| formula | space group | theory | calculated electronic band gap [eV] |
|---|---|---|---|
| Ca3Pd2Ag | P4/mmm | HISS | 0.00 |